Simulation summary

* copper mercury tin selenide (Cu$_2$Hg$_2$SnSe$_5$) [P2$_1$]: r²SCAN+rVV10 formation energy -0.29 eV atom⁻¹